Ag3GeO4 (space group P-43n, No. 218)
functional: r²SCAN
G-modulus: 22 GPa
Young's modulus E: 61 GPa

ThPtP (space group P-6m2, No. 187)
functional: r²SCAN
atomic volume: 20.4 Å³/atom

Ti3O3N2 (space group Cmcm, No. 63)
functional: HSE
lattice thermal conductivity along the most conductive direction at 300 K from the Boltzmann transport equation with HSE06: 11.09 W/(m·K)

Mg2ZrSn (space group P4/nmm)
functional: r²SCAN
ωp,mid/ωp,max (principal values): 1
solar-weighted absorptance of a planar surface: 28 %
daylight transmittance at a film thickness of 200 nm: 0.00 %
Q_LSP (−ε′/ε″) at 555 nm: 0.51
R at 555 nm: 68 %
555 nm reflectivity contrast between light polarizations: 2 points